DFT results

## Ce2Co3IrB4C2 [#21]
MACE-MPA-0 (machine-learned potential) results
transverse elastic wave velocity in the polycrystal: 2.866 km/s
elastic-constant Debye temperature T_D: 425.9 K